Calculated properties

* RuIrO4 [Cmmm]: r2SCAN meta-GGA bulk modulus 285 GPa
* hexagonal Sn4Zr5 [P6_3/mcm, No. 193]: r2SCAN meta-GGA width of the hyperbolic range of photon energy 0.00 eV, chroma C* 5, lightness L* 74, redness a* 4, yellowness b* 2, least plasma energy over polarisations 2.31 eV
* monoclinic Zr2Se3(001) surface [C2/m, No. 12]: r2SCAN meta-GGA surface energy 0.56 J/m2
* K3Al2(PO4)3 [Pna21]: at 0 K, r2SCAN+rVV10 largest clamped Pockels coefficient r 0.34 pm/V, largest clamped n³r 1.1 pm/V, clamped n³r over the permittivity along the field in the best direction 0.22 pm/V
* orthorhombic ScSbTe3 [Pnma, No. 62]: r2SCAN+D4 with independent particles and HSE06's gap, where absorption reaches 1 per μm (remark: by direct transitions alone, 0.16 eV above the indirect gap) photon energy at which absorption reaches 1 per μm 1.32 eV
* cubic ZnMg3N [Pm-3m, No. 221]: r2SCAN with the coupling to phonons Sommerfeld coefficient γ in r2SCAN, with any correction for spin-orbit coupling 5.22 mJ/(mol K²)
* Ca3Au2Bi [Pnma], (210) surface: r2SCAN+rVV10 work function 3.61 eV
* tetragonal TlBrF [P4/mbm, No. 127]: r2SCAN meta-GGA formation energy -1.36 eV/atom